First-principles data

Calculations on a (111) slab of pure-silica zeolite A (silicon(IV) oxide) with r²SCAN yield an E$_{surf}$ of 0.7 J/m^2. Experiment gives SiO2 (phase not stated) a mean surface energy of 0.307 J/m² (silica). With r²SCAN, we obtain for a (110) slab of full-Heusler Co$_{2}$CrAl an E$_{surf}$ of 2.6 J/m^2. Calculations on the (001) surface of MgHg4Te5 (I-4m2) with r²SCAN yield an E$_{surf}$ of 0.1 J/m^2. Calculations on a (10-17) slab of MgAl$_{2}$As$_{2}$ (R-3m) with r²SCAN yield an E$_{surf}$ of 0.7 J/m^2.